First-principles data

Calculations on zinc-blende BP with DD-RSH-CAM yield a calculated largest eigenvalue gap in the neighborhood of the Fermi level of 1.977 eV and a calculated gap between the highest occupied and lowest unoccupied levels of 1.977 eV. Experiment gives it a band gap of 2.1 eV (zincblende, 300 K).
With MACE-MPA-0 (machine-learned potential), we obtain for the (100) CaSbO₄ surface in P1̄ (15.4 Å thick film) a surface formation energy of 1.07 J/m^2.
With r2SCAN, we obtain for Cd5HgS3Te2Se in Cm an average bond length from Te to its 4 closest atoms of 2.810 Å and an average bond length from Se to its 4 closest atoms of 2.656 Å.
With r2SCAN, we obtain for the (110) Heusler ScPd₂Sn surface in Fm3̄m (6.9 Å thick film) an average nearest-neighbour interatomic distance of 2.754 Å, a slab thickness d between the centres of the outermost atoms of 4.712 Å and a shortest interatomic distance d_min of 2.698 Å.
Calculations on a neutral Mg-on-Zn antisite (site 1 of 2) in MgCdZnO₃ in P2/m (24 atoms per supercell, pure elements as reference) with SevenNet-l3i5 (machine-learned potential) yield a formation energy E_f of -2.69 eV.
With r2SCAN, we obtain for BaMg₂CuIn in Fmm2 (remark: doubtful: the cell's symmetry or starting geometry may have kept it from a lower structure) a density of states N(E) averaged over approximately EF ± 0.4 eV of 0.704 states/eV per atom.
With TASK, we obtain for a nanosheet of PbMn₂Br₆ in C2/m (1 monolayer) (remark: doubtful) an effective mass of electrons of 2.62 m₀.
Calculations on ScCu5Ga7 in Cm with r2SCAN yield a density of states N(E) averaged over approximately EF ± 0.4 eV of 0.246 states/eV per atom.
With r²SCAN+D3(BJ), we obtain for ZnGa₂S₄ in Cm a calculated VBM–CBM gap of 0.00 eV.
Calculations on the (101̄1) La₂Pd₆Al surface in R3̄m (9.6 Å thick film) with optB86b-vdW yield a density of states N(E) averaged over approximately EF ± 0.2 eV of 0.375 states/eV per atom.
With HSE06, we obtain for the (100) CuZrF₆ surface in C2/m (8.6 Å thick film) a conduction band minimum below the vacuum level of 6.43 eV.
Calculations on the (100) CaFePN surface in P4/nmm (5.4 Å thick film) with PBEsol yield an E_vac − EF of 3.65 eV.
Calculations on a neutral Mn-on-Si antisite in MnPd₅Si in P4/mmm (cell size N_atoms = 28) with PBEsol yield a density of states N(E) averaged over approximately EF ± 0.4 eV of 0.568 states/eV per atom, a spin polarization ratio near the Fermi energy of 20.14 %, a total magnetization of the cell of 20.04 Bohr magnetons and a largest local spin magnetic moment μ_spin of 3.848 Bohr magnetons.
Calculations on ordered Sc₀.₅Al₀.₂₅In₀.₂₅N in Pm with GAM yield an aggregate shear-wave velocity VS of 3.699 km/s and a Debye temperature from elastic wave velocities of 510.7 K.
Calculations on the (0001) Cu₃Si surface in P6₃/mmc (8.1 Å thick film) with HSE06 (remark: doubtful: it includes the strain energy of another functional's geometry) yield a surface formation energy of 1.09 J/m^2.
With r2SCAN, we obtain for TiCu₃S₄ in I4̄2m a density of states N(E) averaged over approximately EF ± 0.4 eV of 0.722 states/eV per atom.
Calculations on a neutral B interstitial in Rh8Pd in I4/mmm (27-atom cell) with PBEsol yield a density of states N(E) averaged over approximately EF ± 0.4 eV of 1.406 states/eV per atom.
Calculations on Sn replacing Ge (site 1 of 2) in La₈Ge₅Bi in I4̄ (on 1 of 10 sublattice sites) with LDA yield a density of states N(E) averaged over approximately EF ± 0.4 eV of 0.637 states/eV per atom.
Calculations on the (110) FeNi₅ surface in P4/mmm (5.2 Å thick film) with LDA (remark: doubtful: it includes the strain energy of another functional's geometry) yield a surface formation energy of 3.19 J/m^2.
Calculations on Co₃Al in I4/mmm with r2SCAN yield a compression modulus of 183 GPa.
Calculations on HgTe in Cm with SOGGA11-X yield a calculated VBM–CBM gap of 1.35 eV. When HgTe (zincblende, F-43m) is measured, the band gap is 0.0 eV (298 K, zero-gap, direct).
Calculations on Se replacing I in Mo₃S₃I in R3̄ (on 1 of 4 sublattice sites) with r2SCAN yield a substitutional energy of 0.15 eV.
With HSE06, we obtain for Pd substituting for Pt in Ba3PtAs4 in C2/m (1 in 5) a substitutional energy of 0.13 eV.
With PBEsol, we obtain for Cu substituting for Ni (site 2 of 2) in MgNi2SbO6 in R3 (1 in 8) a density of states N(E) averaged over approximately EF ± 0.4 eV of 0.280 states/eV per atom, a spin polarization ratio near the Fermi energy of 51.34 %, a total magnetization of the cell of 8.996 Bohr magnetons and a largest local spin magnetic moment μ_spin of 1.225 Bohr magnetons.